PET-OMat-S (machine-learned potential) gives Hf3Zr3B3N2 [Cm] a V/N of 14.5 Å³/atom.
DFT (LDA) gives a neutral aluminum vacancy defect in D03 V3Al (32-site supercell) (remark: doubtful: the average over energy may be far from the value at the Fermi level itself, and can even change the other way) a density of electronic states g(E) within roughly 0.4 eV on either side of the Fermi level of 1.184 states/eV per atom.
optB88-vdW gives a nickel atom occupying a copper lattice site in YCuBC [P4/nmm] (sublattice concentration 1/8) (remark: doubtful: it includes the strain energy of another functional's geometry) a substitution energy E_sub of -0.56 eV.
DFT-PBEsol gives Hf2VCN2(11-20) [P3m1] (6.3 Å thick film) a work function Φ of 3.51 eV.
DFT-r2SCAN gives Cd4ZnSeTe4(11-20) [R3m] (6.7 Å thick film) an IP of 5.57 eV.
HSE12 predicts that MgS(001) [P4_2/mnm] (10.2 Å thick film) has an IP of 7.00 eV.
HSE12s predicts that Co2CuAl3(101) [P4/mmm] (10.8 Å thick film) (remark: doubtful: the cells may be in different spin or electronic states, so their differences needn't come from the stated change) has a work function Φ of 3.81 eV.
HISS+SOC predicts that Fr2NiCl6(110) [Fm-3m] (3.6 Å thick film) (remark: doubtful: it includes the strain energy of another functional's geometry) has a γ_surf of 0.12 J/m^2.
DFT-HSE06 predicts that a slab cut parallel to the (010) plane of Ag5Cu (t_film ≈ 8 Å, surface ∥ parent {11-20}_hex, Zn replacing the outermost Ag) has a density of electronic states g(E) within roughly 0.2 eV on either side of the Fermi level of 0.292 states/eV per atom.
DFT (LDA) gives InGeTe2(11-20) [R-3m] (8.5 Å thick film) (remark: doubtful: it includes the strain energy of another functional's geometry) a γ_surf of 0.42 J/m^2.
DFT (LDA) gives WMo2Cr(110) [P4/mmm] (8.7 Å thick film) (remark: doubtful: it includes the strain energy of another functional's geometry) a γ_surf of 3.33 J/m^2.
r2SCAN+rVV10 gives BeZn3Se4(11-20) [R3m] (7.8 Å thick film) a γ_surf of 0.52 J/m^2.
DFT-PBEsol predicts that Cs4Mg2Pb2As3P [Fmm2] has a density of electronic states g(E) within roughly 0.4 eV on either side of the Fermi level of 0.221 states/eV per atom and an energy of mixing ΔE_mix (reference states: Cs2MgPbP2 and Cs2MgPbAs2, both in space group P-4m2) of 0.149 meV/atom.
r2SCAN-L gives WTiO4(001) [P2_1] (15.2 Å thick film) a calculated electronic band gap of 0.21 eV.
DFT-r2SCAN gives the (10-10) surface of CdSnS2 [P63mc] (14.1 Å film) (remark: doubtful: the cells may differ in a second way, such as a distortion that only some of them made, so their differences needn't come from the stated change) a γ_surf of 0.14 J/m^2.
DFT-HSE06 gives a cobalt atom occupying a vanadium lattice site in tetragonal spinel MnV2O4 [I4_1/amd] (sublattice concentration 1/8) (remark: not the ground state; doubtful: it includes the strain energy of another functional's geometry) a substitution energy E_sub of 2.66 eV.